Computed values

compound  space group  case  functional  remark  result
sulvanite-type copper vanadium telluride  P-43m, cubic  -  HSE06  -  theoretical widest gap near the Fermi level 1.252 eV; theoretical gap between filled and empty levels 1.252 eV
ordered Ga0.5Al0.5As  P3m1, trigonal  point defect Be_Al (site 3 of 3), site fraction 1/9  PBEsol  -  theoretical widest gap near the Fermi level 0.833 eV; theoretical gap between filled and empty levels 0.000 eV
scandium antimonide (ScSb)  P6_3/mmc, hexagonal  point defect Sc_Sb^0 (site 2 of 2), 32-atom simulation cell  HSE06  -  density of states within about 0.4 eV of the Fermi level 0.332 states/eV per atom
β-InSe  P63/mmc  V substituting for Se, 1 in 16  BEEF-vdW  doubtful: the moment doesn't fit the electron count, so bands are partly filled on this k-mesh  net spin moment of the cell 4.19 μB; largest spin moment on one atom 2.956 μB
HfSnPtS6  P3m1, trigonal  point defect Pt_Sn^0, 36-atom simulation cell  r2SCAN+D3(BJ)  -  mean outward shift of the defect site's first shell of neighbours -0.154 Å; largest shift of a host atom 0.161 Å
SrPt4Ga2Al  R-3m, rhombohedral  -  r²SCAN  -  density of states within about 0.4 eV of the Fermi level 0.351 states/eV per atom
LaYAgZn  P4mm, tetragonal  point defect Zr_Y, site fraction 1/8  PBEsol  -  substitution energy 0.7 eV
Ti3AlC  R-3m, rhombohedral  point defect Cd_Ti, site fraction 1/21  r2SCAN+SOC  -  density of states within about 0.4 eV of the Fermi level 0.639 states/eV per atom
Pd20AgAu3  I4/mmm, tetragonal  -  r²SCAN  -  theoretical band gap 0.0 eV
LaI3  Cmcm  sheet, 3 layers  LDA  -  electron affinity 4.4 eV
ZrTiN  C2/m, monoclinic  -  HSEsol  -  theoretical band gap 0.0 eV
YScPt4Al2  P-6m2  neutral Al vacancy, 32-atom cell  r²SCAN  -  density of states within about 0.4 eV of the Fermi level 0.467 states/eV per atom